Calculated properties

Mg5SSe4 (I4/mmm), +1.5% biaxial strain in the (001) plane, other dimensions held by evGW@r²SCAN → theoretical band gap 3.42 eV
Mg3Cd4S5Se2 (R3m) by DFT-PBEsol → cell volume per atom 24.8 Å³/atom
CsAu2Cl2I (P21/m) by MACE-MPA-0 (machine-learned potential) → lowest zone-center optical phonon frequency (negative if imaginary) -57.04 1/cm
Cd2BrCl5 (C2) by evGW0@r²SCAN → theoretical band gap 5.99 eV